Calculated properties

* YCrS$_3$ (Pnma), (100)-oriented surface: r²SCAN+rVV10 E$_{surf}$ 1.09 J/m^2
* Co$_5$Si$_3$ (P6$_3$/mcm), (11-22)-oriented surface: r2SCAN meta-GGA E$_{surf}$ 1.84 J/m^2
* LiHg$_2$Ni$_4$AlO$_8$ (P2/m), (102)-oriented surface: r²SCAN+U (remark: may be polar) E$_{surf}$ 1.09 J/m^2
* Mn$_3$N (P6$_3$22), (11-22)-oriented surface: r2SCAN meta-GGA E$_{surf}$ 1.59 J/m^2
* MnCoB (Pmma), (100)-oriented surface: r2SCAN meta-GGA E$_{surf}$ 2.88 J/m^2
* Mg$_2$FeOsO$_6$ (R3), (10-17)-oriented surface: r²SCAN+U (remark: may be polar) E$_{surf}$ 1.40 J/m^2
* perovskite calcium manganate (Pnma), (101)-oriented surface: r2SCAN meta-GGA (remark: may be polar) E$_{surf}$ 1.44 J/m^2
* BaSrAg$_2$Bi$_2$ (Pnnm), (031)-oriented surface: r²SCAN+rVV10 E$_{surf}$ 0.71 J/m^2
* ε-indium monoselenide, (10-12)-oriented surface: r²SCAN+rVV10 (remark: may be polar) E$_{surf}$ 0.68 J/m^2
* Mn$_3$SbAs (P3m1), (01-12)-oriented surface: r²SCAN+rVV10 E$_{surf}$ 0.89 J/m^2
* nitrogen dioxide (P2$_1$/m), (111)-oriented surface: r²SCAN+rVV10 E$_{surf}$ 0.17 J/m^2
* AlAsO4 (P3121), (01-11) surface: r²SCAN+rVV10 E$_{surf}$ 1.14 J/m^2